1. La2CoNiO6 [R-3]: r2SCAN+rVV10 ΔEf -2.60 eV per atom
2. BeMg3TeS3 [R3m]: PET-MAD-S 1.6 (machine-learned potential) bulk elastic modulus 58 GPa